Computed values

Task: estimate the r2SCAN ΔSCF result for N$_\text{B}$ in hexagonal boron nitride (at the measured lattice, charge +2, atom: B with 3 N at 1.41 to 1.52 Å, 2.5 Å from the defect) (remark: such values missed their lab check, which had only other elements).
Answer: B 1s initial-state CLS vs. defect-free bulk 2.77 eV